DFT results

Calculations on a neutral Sb-site vacancy (V(Sb)) (site 1 of 5) in Ga₂Al₃Sb₅ [R3m, rhombohedral] (30-atom cell) with HSE (remark: doubtful: the moment doesn't fit the electron count, so bands are partly filled on this k-mesh) yield a net magnetic moment of the simulation cell (spin only) of 0.500 μ_B and a maximum local spin moment of 0.069 μ_B.
Calculations on a neutral N-site vacancy (V(N)) (site 6 of 8) in GeSi₅N₈ [Pm, monoclinic] (28-atom cell) with GGA-PBE (remark: doubtful) yield a net magnetic moment of the simulation cell (spin only) of 0.499 μ_B and a maximum local spin moment of 0.073 μ_B.
Calculations on In on the Si site (In(Si)) in SiGe₁₁ [P3m1, trigonal] (1 in 4) with GGA-PBE (remark: doubtful: the moment doesn't fit the electron count, so bands are partly filled on this k-mesh) yield a net magnetic moment of the simulation cell (spin only) of 0.553 μ_B and a maximum local spin moment of 0.029 μ_B.
Calculations on Se on the Sb site (Se(Sb)) in LiCaSb [P4/nmm, tetragonal] (under +1% of biaxial strain in the (001) plane (on the ordered crystal's own axes), 1 in 8) with LDA (remark: doubtful) yield a net magnetic moment of the simulation cell (spin only) of 0.003 μ_B and a maximum local spin moment of 0.000 μ_B.
With HSE, we obtain for a neutral native P interstitial (Pᵢ) in NaSnP [P6₃mc, hexagonal] (24-atom cell) (remark: doubtful) a net magnetic moment of the simulation cell (spin only) of 0.500 μ_B and a maximum local spin moment of 0.071 μ_B.
Calculations on N substituting for S (next to 1 Hg and 3 Mg) in MgHgS2 [R3m] (under +1.5% of biaxial strain in the (0001) plane ({111} on the underlying cubic axes), 25% N) with LDA yield a net magnetic moment of the simulation cell (spin only) of 1 μ_B.
Calculations on a neutral O-site vacancy (V(O)) (next to 4 La) in lanthanum stannate pyrochlore (44-atom cell) with r²SCAN yield a net magnetic moment of the simulation cell (spin only) of 0.003 μ_B and a maximum local spin moment of 0.000 μ_B.
Calculations on Sb substituting for Se (site 2 of 4) in Cd3Hg3S2Se4 [P3m1] (25% Sb) with HSE (remark: doubtful) yield a net magnetic moment of the simulation cell (spin only) of 0.001 μ_B and a maximum local spin moment of 0.001 μ_B.
Calculations on CoRu₇Ge₄Si₄ [P1, triclinic] (far pair) with LDA yield a net magnetic moment of the simulation cell (spin only) of 1.997 μ_B and a maximum local spin moment of 0.670 μ_B.
Calculations on a neutral Sb interstitial in BiSbTe2 [P3m1] (36-atom cell) with LDA (remark: doubtful) yield a net magnetic moment of the simulation cell (spin only) of 0.464 μ_B and a maximum local spin moment of 0.096 μ_B.
With GGA-PBEsol, we obtain for a neutral Li-site vacancy (V(Li)) (5-fold site) in Li₄AgF₅ [C2/m, monoclinic] (30-atom cell) a net magnetic moment of the simulation cell (spin only) of 1 μ_B and a maximum local spin moment of 0.207 μ_B.
With revPBE+D3, we obtain for a neutral P vacancy in Al3PAs2 [P3m1] (54-atom cell) (remark: doubtful) a net magnetic moment of the simulation cell (spin only) of 0.500 μ_B and a maximum local spin moment of 0.030 μ_B.
With LDA, we obtain for Bi on the Cd site (Bi(Cd)) in ZnCdTe₂ [P4̄m2, tetragonal] (25% Bi) (remark: doubtful) a net magnetic moment of the simulation cell (spin only) of 0.345 μ_B and a maximum local spin moment of 0.166 μ_B.
Calculations on Sb on the S site (Sb(S)) in MgBe₄SSe₄ [Imm2, orthorhombic] (1 in 5) with r²SCAN yield a net magnetic moment of the simulation cell (spin only) of 1 μ_B and a maximum local spin moment of 0.174 μ_B.
Calculations on a neutral H interstitial (Hᵢ) in Si₆GeC₅ [P31m, trigonal] (36-atom cell) with r²SCAN yield a net magnetic moment of the simulation cell (spin only) of 1 μ_B and a maximum local spin moment of 0.153 μ_B.
Calculations on F substituting for O (4-fold site) in Sr2RuHfO6 [I4/m] (16.7% F) with LDA yield a net magnetic moment of the simulation cell (spin only) of 0.896 μ_B and a maximum local spin moment of 0.649 μ_B.
Calculations on a neutral N-site vacancy (V(N)) (site 2 of 8) in Ge₄SnSiN₈ [P1, triclinic] (28-atom cell) with GGA-PBE (remark: doubtful) yield a net magnetic moment of the simulation cell (spin only) of 0.481 μ_B and a maximum local spin moment of 0.043 μ_B.
Calculations on Br on the Se site (Br(Se)) in HfZr₂S₅Se [P3m1, trigonal] (1 in 4) with PBE+D3(BJ) (remark: doubtful) yield a net magnetic moment of the simulation cell (spin only) of 0.293 μ_B and a maximum local spin moment of 0.037 μ_B.
With r2SCAN+rVV10, we obtain for a neutral Si-on-Fe antisite defect (Si(Fe)) (next to 6 Fe, 1 Ge and 6 Si) in Fe₄Si₃Ge [R3, rhombohedral] (32-atom cell) (remark: doubtful: the moment doesn't fit the electron count, so bands are partly filled on this k-mesh) a net magnetic moment of the simulation cell (spin only) of 10.53 μ_B and a maximum local spin moment of 1.567 μ_B.
With rSCAN, we obtain for a neutral K vacancy in K2TaNbO6 [Fm-3m] (40-atom cell) (remark: doubtful) a net magnetic moment of the simulation cell (spin only) of 0.290 μ_B and a maximum local spin moment of 0.014 μ_B.
With GGA-PBEsol, we obtain for N substituting for O in antifluorite K2O [Fm-3m] (1 in 8) a net magnetic moment of the simulation cell (spin only) of 1 μ_B and a maximum local spin moment of 0.841 μ_B.
With r2SCAN+rVV10, we obtain for a neutral O interstitial in cubic SrTiO3 [Pm-3m] (40-atom cell) a net magnetic moment of the simulation cell (spin only) of 2 μ_B and a maximum local spin moment of 1.178 μ_B.
Calculations on a neutral Rh-site vacancy (V(Rh)) in rhodium(III) oxide [R3̄c, rhombohedral] (40-atom cell) with GGA-PBEsol (remark: doubtful: the moment doesn't fit the electron count, so bands are partly filled on this k-mesh) yield a net magnetic moment of the simulation cell (spin only) of 1.15 μ_B and a maximum local spin moment of 0.101 μ_B.
Calculations on Al substituting for Cd (site 2 of 2) in Cd2MgZnTe4 [I-4] (1 in 8) with GGA-PBE (remark: doubtful) yield a net magnetic moment of the simulation cell (spin only) of 0.250 μ_B and a maximum local spin moment of 0.050 μ_B.
Calculations on yttrium-site manganese in YF3 [Pm-3m, cubic] (on 1 of 8 sublattice sites) with GGA-PBE yield a net magnetic moment of the simulation cell (spin only) of 4 μ_B and a maximum local spin moment of 3.917 μ_B.
Calculations on a neutral Mn-site vacancy (V(Mn)) in HgMnO₃ [Pm3̄m, cubic] (40-atom cell) with r²SCAN yield a net magnetic moment of the simulation cell (spin only) of 19.86 μ_B and a maximum local spin moment of 2.341 μ_B.
Calculations on a neutral N-site vacancy (V(N)) in Al₃NO₃ [R3̄m, rhombohedral] (56-atom cell) with PBE+D3 yield a net magnetic moment of the simulation cell (spin only) of 1 μ_B and a maximum local spin moment of 0.088 μ_B.
Calculations on O on the N site (O(N)) (site 3 of 3) in GaAl₅N₆ [P31m, trigonal] (16.7% O) with r2SCAN+D3(BJ) (remark: doubtful) yield a net magnetic moment of the simulation cell (spin only) of 0.352 μ_B and a maximum local spin moment of 0.019 μ_B.
Calculations on Sn on the Cr site (Sn(Cr)) in cuprous chromite [C2/m, monoclinic] (1 in 8) with r²SCAN (remark: doubtful: the moment doesn't fit the electron count, so bands are partly filled on this k-mesh) yield a net magnetic moment of the simulation cell (spin only) of 3.312 μ_B and a maximum local spin moment of 2.947 μ_B.
With HSE06@PBE, we obtain for a neutral Si-site vacancy (V(Si)) (site 1 of 2) in Cs₃La₃Si₂I₄ [Cc, monoclinic] (24-atom cell) a net magnetic moment of the simulation cell (spin only) of 2 μ_B and a maximum local spin moment of 0.141 μ_B.
With LDA, we obtain for a neutral Cd-site vacancy (V(Cd)) (site 2 of 2) in Cd₂ZnS₃ [Cmc2₁, orthorhombic] (24-atom cell) (remark: doubtful: the moment doesn't fit the electron count, so bands are partly filled on this k-mesh) a net magnetic moment of the simulation cell (spin only) of 1.302 μ_B and a maximum local spin moment of 0.287 μ_B.
With LDA, we obtain for a neutral Cd-site vacancy (V(Cd)) in CdMnO₂ [C2/m, monoclinic] (32-atom cell) (remark: doubtful: the moment doesn't fit the electron count, so bands are partly filled on this k-mesh) a net magnetic moment of the simulation cell (spin only) of 2.454 μ_B and a maximum local spin moment of 4.669 μ_B.